DFT results

TMS-functionalized α-cristobalite SiO2(101) with 2.4 O-TMS and 2.4 OH per nm², C atom (in a molecule with no bond to the surface; bonded to 2 H, O and C; one of 3 alike) of intact adsorbed (3-aminopropyl)triethoxysilane, coverage 0.61 per nm²
functional: PBEsol ΔSCF on r2SCAN+rVV10 geometries
remark: not checked against measurements; one of several forms of this termination
core-level C 1s binding-energy shift (relative to C bonded to 2 H, O and C in gaseous APTES): -0.36 eV